Relaxed structures from a DFT study of these cases:
- C on O's site with added H near the interface of amorphous SiO2 on amorphous InGaZnO4
- C on O's site near the interface of amorphous SiO2 on amorphous InGaZnO4

They can include metastable forms and reference structures, such as a clean host or a free molecule. Learned potentials proposed many of the starting structures, and made any amorphous part.

A periodic cell (CGa20HIn20O149Si35Zn20, charge +1), relaxed in r2SCAN:
246
Lattice="11 0 0 0 11 0 0 0 26.3236" pbc="T T T"
O 6.883 4.543 -0.001
Si 9.317 10.088 0.108
O 4.739 10.292 0.095
O 7.625 9.979 0.187
O 9.775 0.558 0.437
O 6.723 1.896 0.425
O 1.559 7.486 0.521
Zn 8.838 2.147 0.606
O 4.642 3.763 0.575
Zn 0.466 5.795 0.558
Ga 6.278 0.161 0.734
O 2.151 2.518 0.719
O 2.077 10.426 0.81
In 5.422 5.806 0.922
O 9.565 6.029 0.998
O 6.665 7.473 1.162
O 10.006 9.052 1.181
Zn 3.02 3.893 1.948
In 8.655 7.575 1.916
Ga 0.92 8.762 1.88
In 1.885 1.029 2.182
O 9.053 3.237 2.176
O 1.078 4.759 2.186
O 6.057 10.806 2.503
O 4.317 5.434 2.673
Zn 4.61 9.41 2.679
O 2.705 8.488 2.833
Ga 10.685 3.655 2.851
O 10.957 7.528 3.097
O 0.73 10.293 3.136
O 6.011 2.882 3.156
O 3.508 10.961 3.313
O 0.479 2.078 3.351
O 3.176 2.557 3.409
Zn 7.866 2.526 3.48
Zn 3.681 7.016 3.705
O 8.161 8.569 3.687
Ga 5.572 4.547 3.786
Zn 0.814 5.945 3.847
O 7.036 5.669 3.917
Zn 7.398 10.315 3.873
In 5.033 1.244 3.987
Ga 2.247 9.879 4.138
O 8.555 0.848 4.232
O 5.134 8.253 4.251
O 10.324 4.614 4.462
In 10.641 0.646 4.639
Zn 6.829 7.439 4.849
In 9.95 8.216 4.804
O 2.412 6.219 4.929
Ga 2.545 2.268 5.12
O 6.145 10.924 5.289
O 1.758 0.613 5.388
O 4.784 4.659 5.442
In 8.373 4.982 5.423
O 7.285 3.175 5.559
O 2.661 9.076 5.713
O 10.594 9.882 5.77
O 4.247 1.923 5.912
O 8.576 7.01 5.912
Zn 5.024 9.341 5.948
O 1.825 3.63 6.141
O 0.168 7.059 6.135
Zn 10.875 3.727 6.221
In 7.925 1.282 6.34
O 10.111 1.933 6.274
Ga 3.144 5.006 6.279
Ga 1.895 7.553 6.396
Ga 5.602 3.546 6.748
O 6.193 7.975 6.965
In 1.988 10.578 7.23
O 9.494 4.809 7.309
O 2.913 6.435 7.442
O 8.177 10.544 7.444
Ga 9.976 6.684 7.526
Ga 4.538 0.994 7.619
O 6.147 1.873 7.636
O 6.676 4.89 7.611
Zn 10.048 9.896 7.64
O 4.251 10.168 7.581
O 3.949 3.998 7.781
Ga 7.516 8.877 7.869
O 1.54 8.741 8.184
O 2.813 1.302 8.296
Zn 10.425 1.771 8.267
Zn 5.812 6.531 8.297
O 9.21 8.194 8.335
O 0.325 0.092 8.448
O 8.528 2.232 8.447
Ga 2.516 3.106 8.51
Ga 8.016 4.035 8.597
O 0.677 3.293 8.792
O 0.315 6.249 8.856
In 2.199 7.114 9.311
Ga 6.888 1.456 9.41
O 4.311 7.492 9.5
O 6.829 9.245 9.562
O 5.102 0.715 9.721
Ga 10.848 4.692 9.674
In 4.75 9.603 9.663
Zn 0.97 9.716 9.947
O 6.727 3.288 9.976
O 9.023 4.835 9.961
O 6.693 6.521 10.18
O 3.23 3.116 10.306
O 2.865 10.106 10.695
O 10.379 10.327 10.847
O 7.793 0.727 10.875
In 3.243 1.104 10.858
Zn 5.106 3.865 10.857
In 8.412 9.625 10.853
Ga 5.172 6.991 11.119
O 1.502 7.991 11.134
Ga 8.086 5.9 11.184
O 0.624 4.971 11.342
O 9.888 2.588 11.443
H 3.28 5.587 11.594
Ga 10.621 0.927 11.748
Zn 2.088 3.729 11.693
O 9.134 7.316 11.698
In 7.862 2.714 11.773
C 4.343 5.413 11.841
O 1.348 1.666 11.898
O 4.9 8.673 11.967
O 5.778 2.496 12.332
In 0.233 6.899 12.384
O 7.557 4.706 12.519
Zn 10.637 3.867 12.726
In 2.783 8.909 12.722
O 7.678 9.474 12.806
O 3.65 1.104 12.986
O 4.447 5.344 13.303
O 9.986 0.11 13.356
Si 5.139 1.511 13.507
O 2.201 6.79 13.47
Ga 5.844 9.238 13.514
O 5.999 0.137 13.628
Zn 7.975 0.253 13.592
O 2.204 4.056 13.594
Zn 8.619 7.923 13.567
O 10.253 5.523 13.674
O 10.531 8.44 13.706
O 1.432 10.295 13.735
In 1.849 1.712 14.031
O 8.201 2.162 13.987
In 6.164 4.103 14.064
Si 2.934 5.45 14.053
Si 10.886 9.956 14.125
O 10.859 2.616 14.187
O 6.691 7.765 14.374
O 4.113 9.197 14.466
O 5.156 2.462 14.784
Si 9.453 2.552 14.993
Si 9.784 5.469 15.224
O 8.696 6.686 15.428
O 9.066 4.049 15.509
O 6.385 5.346 15.587
O 3.322 5.563 15.6
Si 7.037 6.78 15.635
O 10.404 10.114 15.676
O 2.148 1.941 15.978
Si 4.067 9.63 16.06
O 0.073 5.631 16.16
O 9.631 1.57 16.252
O 5.391 10.531 16.259
O 2.751 10.45 16.489
O 7.897 10.706 16.48
Si 9.487 0.01 16.664
O 4.387 3.675 17.109
Si 3.571 5.049 17.118
O 6.663 7.443 17.052
O 4.209 8.375 17.05
Si 6.51 0.132 17.244
Si 2.487 0.926 17.16
O 6.311 1.734 17.394
Si 0.571 5.475 17.687
O 2.081 4.894 17.757
Si 5.26 7.467 17.882
O 3.804 1.331 18.029
Si 4.966 2.458 17.978
O 4.484 6.06 17.999
O 1.272 0.873 18.218
O 9.927 10.736 18.181
O 0.543 6.977 18.294
O 10.548 4.523 18.504
O 6.446 10.494 18.728
Si 10.924 0.675 19.06
O 10.086 2.039 19.287
O 5.71 8.052 19.329
O 5.354 3.022 19.451
O 2.582 8.091 19.601
Si 1.137 7.367 19.734
Si 10.329 3.548 19.779
Si 5.849 9.577 19.912
O 4.323 9.941 20.334
O 3.125 3.992 20.435
O 0.279 0.008 20.474
O 0.147 8.379 20.514
O 1.333 6.01 20.576
O 0.654 3.499 20.691
Si 4.702 3.812 20.688
O 9.095 4.076 20.706
O 5.282 5.318 20.875
Si 3.319 8.796 20.87
Si 1.777 4.557 21.098
O 6.709 9.747 21.259
Si 0.602 9.7 21.351
O 4.046 7.622 21.735
O 2.172 9.543 21.729
O 4.936 2.98 22.052
Si 5.022 6.377 22.073
Si 8.807 3.939 22.293
O 6.482 6.947 22.422
O 7.521 3.01 22.549
O 1.931 4.703 22.694
O 10.82 9.806 22.737
Si 6.738 10.34 22.787
O 6.057 0.805 22.882
O 8.9 8.018 22.858
Si 6.092 2.403 23.015
O 10.149 3.397 23.01
O 8.532 5.386 23.035
O 8.319 10.583 23.102
Si 7.85 6.862 23.232
O 4.386 5.545 23.339
Si 9.425 9.458 23.422
O 6.072 9.344 23.85
Si 2.933 5.044 23.899
O 5.765 2.861 24.538
Si 10.569 3.421 24.579
O 2.375 6.328 24.737
O 0.74 2.334 24.814
O 2.978 3.68 24.787
O 7.572 6.906 24.842
O 9.685 9.411 25.007
O 2.993 0.911 25.138
O 2.838 9.076 25.079
O 10.908 4.915 25.168
O 9.135 3.159 25.335
Si 2.246 2.359 25.424
In 8.712 5.257 25.642
Si 2.762 7.566 25.712
In 6.199 8.448 25.651
Si 3.145 10.463 25.905
Si 5.946 3.208 26.104
O 4.316 7.282 26.198

A periodic cell (CGa20HIn20O149Si35Zn20, charge +2, net moment 1 μB), relaxed in r2SCAN:
246
Lattice="11 0 0 0 11 0 0 0 26.3236" pbc="T T T"
O 6.876 4.545 0.002
Si 9.311 10.105 0.106
O 4.718 10.293 0.118
O 7.618 9.988 0.202
O 6.715 1.903 0.445
O 9.775 0.569 0.451
Zn 0.468 5.808 0.514
O 1.556 7.497 0.528
Zn 8.834 2.156 0.588
O 4.633 3.77 0.58
Ga 6.263 0.167 0.737
O 2.14 2.525 0.723
O 2.058 10.423 0.834
In 5.407 5.813 0.903
O 9.57 6.048 0.978
O 6.64 7.484 1.156
O 10.007 9.069 1.178
Zn 3.02 3.895 1.942
In 8.636 7.588 1.87
Ga 0.909 8.791 1.861
O 9.06 3.29 2.13
In 1.883 1.046 2.186
O 1.086 4.78 2.157
O 6.029 10.822 2.51
O 4.308 5.455 2.671
Zn 4.592 9.431 2.672
Ga 10.687 3.686 2.82
O 2.706 8.507 2.84
O 10.963 7.574 3.107
O 5.978 2.901 3.153
O 0.703 10.298 3.176
O 0.477 2.11 3.341
O 3.16 2.564 3.42
Zn 7.844 2.603 3.41
O 3.494 10.979 3.352
O 8.129 8.579 3.635
Zn 3.681 7.03 3.69
Ga 5.561 4.569 3.781
Zn 0.818 5.977 3.773
Zn 7.438 10.353 3.809
O 7.022 5.691 3.913
In 5.034 1.258 4.01
O 8.529 0.932 4.147
Ga 2.238 9.884 4.142
O 5.111 8.284 4.287
O 10.33 4.667 4.428
In 10.604 0.685 4.602
Zn 6.83 7.471 4.802
In 9.914 8.278 4.773
O 2.395 6.215 4.916
Ga 2.505 2.243 5.119
O 6.23 10.949 5.296
O 1.672 0.606 5.428
O 4.771 4.647 5.441
In 8.38 5.016 5.413
O 7.292 3.219 5.531
O 2.574 9.103 5.739
O 10.051 10.042 5.776
O 4.18 1.859 5.924
O 8.564 7.043 5.902
Zn 5.076 9.39 5.949
O 1.819 3.626 6.147
O 10.088 1.995 6.223
Zn 10.872 3.783 6.166
O 0.141 7.244 6.165
In 7.929 1.287 6.256
Ga 3.138 4.983 6.276
Ga 1.912 7.515 6.323
Ga 5.647 3.583 6.739
O 6.198 8.045 7.02
O 9.531 4.874 7.297
In 2.015 10.613 7.278
O 2.869 6.422 7.435
Ga 9.931 6.773 7.501
O 6.164 1.924 7.561
O 6.705 4.933 7.587
O 4.248 10.191 7.559
Ga 4.566 1.022 7.656
Zn 9.954 10.03 7.701
O 3.977 4.017 7.792
O 7.916 10.785 7.838
Ga 7.452 8.963 7.981
Zn 10.482 1.866 8.203
Zn 5.833 6.542 8.275
O 9.173 8.313 8.326
O 1.609 8.833 8.305
O 0.304 0.157 8.426
O 2.848 1.328 8.415
O 8.595 2.291 8.408
Ga 2.564 3.146 8.556
Ga 8.002 4.044 8.598
O 0.737 3.348 8.825
O 0.267 6.356 8.863
Ga 7.084 1.24 9.188
In 2.193 7.127 9.303
O 4.329 7.432 9.507
O 5.184 0.675 9.644
Ga 10.851 4.761 9.618
In 4.732 9.58 9.641
O 6.781 9.052 9.716
O 6.741 3.219 9.896
O 9.041 4.818 9.946
Zn 1.004 9.713 9.983
O 6.702 6.324 10.21
O 3.285 3.192 10.385
O 7.848 0.62 10.785
In 3.314 1.117 10.829
Zn 5.159 3.798 10.811
O 2.933 10.107 10.753
In 8.448 9.533 10.908
O 10.418 10.267 10.88
Ga 5.245 6.962 11.084
Ga 8.14 5.828 11.224
O 1.553 7.97 11.168
O 0.564 4.968 11.336
O 9.87 2.519 11.437
In 7.832 2.58 11.613
H 3.242 5.497 11.593
Ga 10.635 0.883 11.749
Zn 1.913 3.623 11.686
O 9.122 7.3 11.716
O 1.363 1.636 11.858
C 4.302 5.421 11.9
O 4.907 8.543 12.015
O 5.799 2.488 12.293
In 0.26 6.889 12.399
O 7.743 4.551 12.529
Zn 10.433 3.892 12.676
In 2.796 8.898 12.747
O 7.707 9.455 12.866
O 3.653 1.152 12.974
O 4.432 5.32 13.24
O 9.987 0.114 13.382
Si 5.154 1.514 13.474
O 2.199 6.742 13.488
Ga 5.855 9.206 13.523
O 5.993 0.119 13.551
O 2.235 3.998 13.575
Zn 8.639 7.9 13.617
Zn 7.973 0.212 13.696
O 10.258 5.533 13.693
O 10.547 8.435 13.708
O 1.438 10.301 13.732
In 1.856 1.725 14.026
O 8.196 2.139 14.067
O 10.862 2.649 14.146
Si 2.912 5.394 14.064
Si 10.899 9.952 14.135
In 6.645 3.832 14.261
O 6.689 7.738 14.385
O 4.122 9.197 14.465
O 5.257 2.422 14.777
Si 9.51 2.529 15.013
Si 9.792 5.463 15.239
O 8.686 6.658 15.443
O 9.034 4.035 15.483
O 6.36 5.314 15.531
O 3.333 5.522 15.593
Si 7.019 6.744 15.635
O 10.417 10.093 15.687
O 2.146 1.933 15.976
Si 4.082 9.63 16.063
O 0.076 5.586 16.172
O 5.417 10.526 16.234
O 9.719 1.565 16.269
O 7.919 10.748 16.443
O 2.764 10.447 16.483
Si 9.515 0.003 16.677
O 4.227 8.374 17.047
O 4.405 3.653 17.11
Si 3.575 5.018 17.119
O 6.653 7.387 17.056
Si 6.524 0.128 17.236
Si 2.486 0.917 17.162
O 6.316 1.727 17.405
Si 0.581 5.451 17.704
O 2.084 4.856 17.751
Si 5.254 7.447 17.89
O 3.804 1.316 18.032
Si 4.967 2.442 17.999
O 4.468 6.047 17.996
O 1.265 0.854 18.211
O 9.921 10.722 18.197
O 0.561 6.961 18.285
O 10.543 4.51 18.511
O 6.47 10.462 18.704
Si 10.925 0.667 19.072
O 10.083 2.03 19.288
O 5.717 8.035 19.329
O 5.351 3.008 19.468
O 2.592 8.083 19.594
Si 1.146 7.36 19.73
Si 10.322 3.537 19.79
Si 5.859 9.565 19.903
O 4.331 9.935 20.311
O 3.116 3.978 20.434
O 0.282 0.005 20.484
O 0.157 8.376 20.504
O 1.335 6 20.567
O 0.646 3.491 20.698
Si 4.692 3.804 20.701
O 9.082 4.069 20.705
O 5.269 5.312 20.881
Si 3.327 8.796 20.861
Si 1.772 4.549 21.101
O 6.713 9.746 21.25
Si 0.609 9.692 21.352
O 4.051 7.626 21.732
O 2.182 9.544 21.72
O 4.919 2.98 22.069
Si 5.018 6.376 22.076
Si 8.797 3.939 22.294
O 6.48 6.943 22.422
O 7.506 3.019 22.555
O 1.926 4.703 22.695
O 10.83 9.789 22.741
Si 6.744 10.345 22.777
O 6.057 0.805 22.875
O 8.897 8.018 22.863
Si 6.083 2.401 23.021
O 10.142 3.391 22.999
O 8.532 5.386 23.04
O 8.325 10.587 23.086
Si 7.847 6.862 23.233
O 4.377 5.554 23.348
Si 9.425 9.46 23.417
O 6.076 9.353 23.845
Si 2.924 5.048 23.902
O 5.755 2.848 24.549
Si 10.559 3.417 24.566
O 2.357 6.328 24.744
O 0.729 2.333 24.816
O 2.968 3.684 24.794
O 7.566 6.908 24.844
O 9.673 9.428 25.006
O 2.818 9.086 25.086
O 2.976 0.911 25.156
O 10.898 4.912 25.154
O 9.121 3.16 25.317
Si 2.234 2.364 25.427
In 8.705 5.253 25.633
In 6.192 8.452 25.639
Si 2.751 7.572 25.708
Si 3.127 10.465 25.918
Si 5.938 3.21 26.109
O 4.307 7.291 26.186

A periodic cell (CGa20HIn20O149Si35Zn20, charge +3), relaxed in r2SCAN:
246
Lattice="11 0 0 0 11 0 0 0 26.3236" pbc="T T T"
O 6.931 4.532 0.062
Si 9.339 10.079 0.076
O 4.67 10.277 0.15
O 7.649 10.004 0.208
Zn 8.879 2.086 0.349
O 9.863 0.532 0.403
O 6.72 1.902 0.414
Zn 0.523 5.789 0.402
O 4.644 3.796 0.516
O 1.595 7.473 0.528
O 2.062 2.499 0.582
Ga 6.245 0.155 0.661
O 2.015 10.366 0.751
In 5.478 5.804 0.974
O 9.644 6.003 0.963
O 6.745 7.453 1.143
O 10.04 9.046 1.139
Zn 3 3.891 1.761
Ga 0.897 8.8 1.806
O 9.127 3.236 1.897
In 8.739 7.557 1.869
In 1.784 1.029 2.037
O 1.089 4.775 2.083
O 5.976 10.872 2.447
Zn 4.488 9.483 2.54
Ga 10.665 3.702 2.714
O 4.27 5.453 2.668
O 2.616 8.528 2.842
Zn 7.789 2.579 3.016
O 10.89 7.59 3.11
O 0.622 10.361 3.055
O 3.124 2.543 3.173
O 5.967 2.971 3.156
O 3.416 10.974 3.29
O 0.506 2.177 3.351
Zn 3.623 7.048 3.607
O 8.134 8.659 3.563
Zn 0.746 5.962 3.667
Zn 7.416 10.428 3.705
In 4.935 1.312 3.848
Ga 5.476 4.588 3.849
O 6.961 5.684 3.775
O 8.447 1.057 4.029
Ga 2.121 9.951 4.101
O 5.066 8.326 4.179
O 10.211 4.665 4.313
In 10.483 0.716 4.5
Zn 6.799 7.496 4.54
Ga 2.265 2.311 4.805
O 2.329 6.186 4.836
In 9.862 8.283 4.803
O 6.209 0.095 5.194
O 1.56 0.641 5.274
In 8.307 5.029 5.291
O 4.709 4.823 5.526
O 4 2.052 5.63
O 7.088 3.384 5.701
O 2.06 9.111 5.699
O 10.005 10.082 5.738
O 1.612 3.689 5.85
O 8.409 7.055 5.797
Zn 5.208 9.472 5.793
Zn 10.704 3.775 6.122
In 7.754 1.408 6.189
O 9.952 1.984 6.166
Ga 2.971 4.89 6.228
O 0.047 7.163 6.203
Ga 1.835 7.41 6.166
Ga 5.512 3.676 6.834
O 5.948 8.105 7.07
O 4.028 10.291 7.091
In 1.592 10.646 7.132
Ga 4.257 1.103 7.2
O 9.341 4.864 7.26
O 2.928 6.498 7.385
O 5.86 1.911 7.537
Ga 9.794 6.709 7.492
Zn 9.592 10.1 7.639
O 3.671 3.954 7.753
O 7.607 10.656 7.802
O 6.345 4.995 7.917
Zn 5.103 6.542 7.869
Ga 7.285 8.802 8.074
O 2.652 1.248 8.154
Zn 10.274 1.855 8.19
O 9.063 8.265 8.228
O 8.355 2.24 8.258
O 0.012 0.092 8.407
O 1.925 9.046 8.559
Ga 2.415 2.975 8.691
Ga 7.764 3.982 8.652
O 0.565 3.304 8.815
O 0.179 6.276 8.827
Ga 6.793 1.068 9.091
In 3.949 9.678 9.121
In 2.058 7.082 9.3
O 4.299 7.561 9.504
O 5.011 0.395 9.622
Ga 10.68 4.721 9.655
O 6.643 3.002 9.929
O 6.937 8.633 9.914
O 8.82 4.844 9.957
Zn 0.995 9.721 10.19
O 3.212 2.979 10.417
O 7.738 0.434 10.581
Ga 5.603 7.8 10.831
Zn 5.101 3.646 10.899
O 2.822 10.126 10.946
In 8.504 9.53 11.036
O 10.443 10.271 11.058
In 3.585 1.014 11.194
O 1.479 7.862 11.15
O 0.433 4.843 11.361
H 4.155 5.99 11.394
O 6.2 6.163 11.437
O 9.78 2.308 11.526
Ga 8.038 5.641 11.496
In 7.718 2.245 11.607
Zn 1.849 3.569 11.705
C 4.969 5.375 11.817
O 9.037 7.133 11.8
Ga 10.748 0.83 12.023
O 1.438 1.622 12.089
O 5.625 1.998 12.143
O 4.909 8.699 12.221
In 0.329 6.76 12.49
O 7.907 4.183 12.638
Zn 10.176 3.801 12.695
In 2.869 8.818 12.87
O 7.763 9.466 12.97
O 4.825 5.399 13.211
O 3.672 0.931 13.349
O 2.424 6.673 13.361
O 2.563 3.999 13.479
O 10.08 0.019 13.607
Si 5.211 1.383 13.629
O 10.242 5.457 13.741
Zn 8.659 7.845 13.653
Ga 5.907 9.175 13.734
O 10.556 8.299 13.766
O 1.499 10.056 13.841
O 6.114 0.064 13.883
Si 3.298 5.4 13.933
Zn 8.081 0.078 14.115
In 1.993 1.961 14.193
O 10.937 2.685 14.189
O 8.302 2.035 14.315
Si 10.978 9.784 14.27
In 6.914 3.776 14.529
O 6.839 7.722 14.523
O 5.366 2.515 14.722
O 4.205 9.1 14.662
Si 9.663 2.468 15.152
Si 9.901 5.427 15.325
O 3.578 5.514 15.509
O 9.17 3.979 15.638
O 8.818 6.61 15.617
O 6.515 5.304 15.701
Si 7.165 6.741 15.787
O 10.488 9.893 15.83
O 0.263 5.588 16.125
O 2.167 1.99 16.159
Si 4.152 9.611 16.219
O 9.982 1.453 16.344
O 5.503 10.491 16.39
O 8.036 10.764 16.479
O 2.852 10.482 16.577
Si 9.657 10.912 16.773
O 4.536 3.627 17.076
Si 3.759 5.029 17.054
O 6.761 7.453 17.16
Si 6.638 0.113 17.331
Si 2.564 0.93 17.289
O 4.285 8.393 17.252
O 6.419 1.716 17.46
O 2.264 4.918 17.686
Si 0.755 5.483 17.664
Si 5.068 2.457 18.035
O 4.645 6.01 17.997
Si 5.362 7.447 17.998
O 3.9 1.344 18.124
O 0.681 6.991 18.251
O 10.002 10.678 18.309
O 1.37 0.794 18.359
O 10.711 4.518 18.436
O 6.636 10.444 18.796
Si 10.985 0.676 19.157
O 10.155 2.057 19.25
O 5.829 8.01 19.447
O 5.447 3.08 19.478
O 2.676 8.105 19.611
Si 10.418 3.571 19.72
Si 1.218 7.405 19.712
Si 5.966 9.555 19.976
O 4.431 9.946 20.336
O 3.185 4.061 20.419
O 0.235 8.444 20.465
O 0.269 0.081 20.614
O 9.146 4.128 20.575
O 1.359 6.042 20.557
O 0.723 3.518 20.657
Si 4.753 3.861 20.701
O 5.351 5.356 20.915
Si 3.393 8.831 20.877
Si 1.822 4.596 21.078
O 6.79 9.745 21.336
Si 0.669 9.724 21.379
O 2.25 9.609 21.712
O 4.064 7.649 21.777
O 4.939 3.002 22.058
Si 5.048 6.412 22.103
Si 8.826 3.983 22.154
O 7.539 3.057 22.416
O 6.477 7.022 22.492
O 1.956 4.745 22.678
O 8.918 8.045 22.813
O 10.916 9.734 22.789
Si 6.823 10.391 22.834
O 6.133 0.85 22.889
O 10.172 3.43 22.855
O 8.556 5.415 22.906
Si 6.145 2.449 22.971
O 8.412 10.627 23.122
Si 7.898 6.87 23.192
O 4.414 5.558 23.36
Si 9.478 9.453 23.407
Si 2.975 5.002 23.887
O 6.139 9.451 23.943
Si 10.568 3.416 24.418
O 5.866 2.929 24.503
O 0.719 2.305 24.651
O 3.016 3.584 24.69
O 2.422 6.215 24.84
O 7.664 6.874 24.817
O 2.86 9.006 25.046
O 9.676 9.357 25.001
O 2.947 0.836 25.071
O 9.108 3.149 25.139
O 10.903 4.882 25.078
Si 2.21 2.299 25.293
In 8.744 5.219 25.628
In 6.29 8.385 25.628
Si 2.813 7.518 25.729
Si 3.111 10.408 25.855
Si 5.968 3.236 26.075
O 4.368 7.282 26.239

A periodic cell (CGa20HIn20O149Si35Zn20, charge +3), relaxed in r2SCAN:
246
Lattice="11 0 0 0 11 0 0 0 26.3236" pbc="T T T"
Si 9.33 10.133 0.086
O 7.638 10.003 0.219
O 4.72 10.309 0.191
O 9.799 0.596 0.425
O 6.747 1.927 0.46
Zn 0.487 5.833 0.485
O 1.589 7.511 0.523
Zn 8.86 2.182 0.559
O 4.672 3.783 0.61
Ga 6.294 0.19 0.744
O 2.186 2.529 0.751
O 2.051 10.426 0.837
In 5.447 5.827 0.905
O 9.587 6.072 0.96
O 6.657 7.516 1.165
O 10.048 9.116 1.167
In 8.669 7.635 1.828
Ga 0.948 8.841 1.812
Zn 3.059 3.919 1.938
O 9.136 3.268 2.14
O 1.125 4.794 2.139
In 1.935 1.051 2.199
O 6.089 10.869 2.534
Zn 4.657 9.483 2.631
O 4.353 5.47 2.697
Ga 10.761 3.677 2.815
O 2.8 8.557 2.788
O 0.017 7.63 3.075
O 6.051 2.899 3.211
O 0.783 10.324 3.207
O 3.537 0.043 3.385
O 0.587 2.135 3.397
Zn 7.91 2.555 3.38
O 3.271 2.667 3.504
Zn 3.765 7.097 3.649
O 8.181 8.588 3.624
Zn 0.839 6.026 3.712
Ga 5.566 4.556 3.807
Zn 7.494 10.358 3.815
O 7.015 5.681 3.945
In 5.113 1.264 4.07
Ga 2.327 9.85 4.125
O 8.612 0.926 4.183
O 5.172 8.343 4.3
O 10.399 4.659 4.43
In 10.703 0.674 4.625
O 2.414 6.314 4.832
Zn 6.874 7.492 4.791
In 9.961 8.274 4.76
Ga 2.624 2.24 5.151
O 6.299 10.961 5.325
In 8.407 4.996 5.371
O 1.768 0.662 5.515
O 4.796 4.628 5.518
O 7.32 3.19 5.61
O 2.667 9.113 5.739
O 10.169 10.019 5.787
O 8.598 7.02 5.865
Zn 5.125 9.428 6.004
O 4.281 1.947 6.065
Zn 10.889 3.782 6.147
Ga 3.146 5.154 6.054
O 0.186 7.174 6.114
O 10.219 1.982 6.235
In 8.007 1.258 6.277
O 1.968 3.651 6.299
Ga 1.899 7.619 6.474
Ga 5.69 3.496 6.767
O 6.25 8.077 7.048
O 9.545 4.852 7.26
In 2.121 10.6 7.309
O 2.919 6.354 7.41
Ga 9.962 6.745 7.462
O 4.277 10.25 7.64
O 6.261 1.835 7.666
O 6.691 4.881 7.659
Zn 10.03 9.977 7.713
Ga 4.606 1.068 7.885
O 8.04 10.766 7.874
Ga 7.512 8.961 8.044
Zn 10.604 1.812 8.217
Ga 2.454 3.209 8.15
O 4.182 3.851 8.197
O 1.616 8.725 8.179
Zn 5.842 6.576 8.261
O 9.225 8.265 8.294
O 0.408 0.093 8.435
O 8.743 2.292 8.357
O 2.829 1.443 8.544
Ga 8.117 4.043 8.564
O 0.336 6.299 8.788
O 0.768 3.361 8.87
Ga 7.324 1.287 9.205
In 2.214 7.083 9.325
O 4.301 7.502 9.46
Ga 10.849 4.781 9.653
O 5.051 0.726 9.812
O 6.822 9.006 9.771
In 4.776 9.596 9.787
O 6.934 3.147 9.9
Zn 5.255 3.964 9.89
O 9.034 4.97 9.893
Zn 0.976 9.668 9.989
O 6.433 6.071 10.226
O 2.843 10.053 10.732
O 7.834 0.606 10.827
In 3.193 1.07 10.843
O 10.381 10.317 10.815
O 3.713 4.336 11.032
Ga 5.046 6.915 11.101
O 1.478 7.935 11.149
In 8.426 9.545 11.066
Ga 8 5.806 11.211
O 0.56 4.992 11.345
O 9.781 2.576 11.408
Ga 10.553 0.94 11.714
O 1.349 1.771 11.706
Zn 1.957 3.678 11.691
O 8.954 7.312 11.703
In 7.731 2.54 11.82
C 3.865 5.523 11.807
H 2.878 5.993 11.835
O 4.849 8.564 11.982
O 5.707 2.452 12.341
In 0.163 6.896 12.408
O 7.548 4.597 12.526
Zn 10.446 3.885 12.682
In 2.703 8.908 12.78
O 3.529 1.101 12.949
O 7.646 9.457 13.011
O 4.212 5.284 13.182
O 9.901 0.101 13.296
Si 5.039 1.467 13.486
O 5.869 0.078 13.595
O 2.028 4.044 13.639
O 2.051 6.796 13.589
O 10.458 8.454 13.644
Ga 5.774 9.162 13.553
O 10.164 5.528 13.663
Zn 8.547 7.836 13.657
O 1.357 10.332 13.673
Zn 7.854 0.173 13.951
O 8.132 2.089 14.043
In 5.994 4.047 13.955
In 1.817 1.805 14.073
O 10.786 2.567 14.085
Si 2.774 5.422 14.111
Si 10.816 9.973 14.072
O 6.529 7.602 14.317
O 4.039 9.15 14.475
O 4.98 2.422 14.76
Si 9.422 2.519 14.98
Si 9.723 5.451 15.228
O 8.588 6.638 15.4
O 9.06 4.012 15.5
O 6.316 5.203 15.528
O 3.305 5.515 15.605
Si 6.911 6.659 15.598
O 10.348 10.098 15.629
O 2.037 1.946 16.032
Si 4.011 9.604 16.073
O 9.672 1.561 16.241
O 0.006 5.665 16.157
O 5.37 10.47 16.23
O 7.861 10.76 16.349
O 2.708 10.457 16.453
Si 9.468 0.007 16.639
O 6.558 7.342 17.003
O 4.326 3.641 17.134
Si 3.508 5.008 17.143
O 4.143 8.359 17.069
Si 6.475 0.112 17.208
Si 2.425 0.905 17.182
O 6.248 1.703 17.372
O 2.004 4.858 17.734
Si 0.508 5.475 17.688
Si 5.191 7.43 17.887
O 3.753 1.295 18.037
Si 4.916 2.424 17.995
O 4.399 6.035 18.021
O 1.218 0.789 18.239
O 9.843 10.722 18.163
O 0.516 6.968 18.307
O 10.478 4.522 18.491
O 6.487 10.44 18.674
Si 10.851 0.648 19.064
O 10.044 2.033 19.267
O 5.705 8.027 19.305
O 5.329 2.985 19.461
O 2.568 8.086 19.586
Si 1.13 7.352 19.742
Si 10.289 3.54 19.768
Si 5.853 9.557 19.876
O 4.325 9.942 20.266
O 3.103 3.95 20.439
O 0.146 8.355 20.536
O 0.171 10.983 20.484
O 1.348 5.996 20.58
O 0.623 3.496 20.666
Si 4.683 3.802 20.69
O 9.066 4.069 20.71
Si 3.313 8.818 20.836
O 5.241 5.322 20.852
Si 1.758 4.532 21.095
O 6.692 9.743 21.237
Si 0.587 9.694 21.35
O 4.046 7.654 21.717
O 2.172 9.591 21.682
Si 5.002 6.39 22.045
O 4.939 3.005 22.072
Si 8.806 3.938 22.299
O 6.472 6.937 22.404
O 7.527 3.011 22.586
O 1.915 4.668 22.699
O 8.89 8.018 22.849
O 10.841 9.781 22.761
Si 6.736 10.35 22.759
O 6.054 0.812 22.867
Si 6.091 2.407 23.022
O 10.166 3.403 22.995
O 8.533 5.385 23.057
O 8.321 10.584 23.066
Si 7.838 6.864 23.214
O 4.364 5.566 23.321
Si 9.42 9.458 23.402
O 6.068 9.374 23.848
Si 2.923 5.051 23.887
O 5.759 2.843 24.56
Si 10.587 3.437 24.558
O 2.367 6.34 24.733
O 0.751 2.354 24.847
O 2.987 3.707 24.819
O 7.558 6.921 24.831
O 9.652 9.423 24.998
O 10.922 4.936 25.14
O 2.857 9.098 25.095
O 2.999 0.922 25.183
O 9.145 3.191 25.308
Si 2.26 2.381 25.442
In 8.726 5.282 25.597
In 6.212 8.459 25.625
Si 2.781 7.574 25.697
Si 3.144 10.473 25.932
Si 5.963 3.225 26.109
O 4.334 7.287 26.18
O 6.905 4.559 26.32
